Simulation summary

At the LDA level, ordered WGe0.25Si1.75 (P4mm) shows a density of states within about 0.4 eV of the Fermi level of 0.143 states/eV per atom. According to PBEsol, Al2CdCo3 (P4/mmm) has a resistivity at 300 K of 9 μΩ cm.